Formula & Space group & Case & Method & Mean distance to the nearest neighbour [Å] & Distance between the film's outermost nuclei [Å] & Shortest distance between two atoms [Å] \\
\hline
(100)-oriented In$_3$BiSe surface & P2$_1$/m & slab thickness = 6.5 Å & GGA-PBEsol & 2.898 & 5.202 & 2.750 \\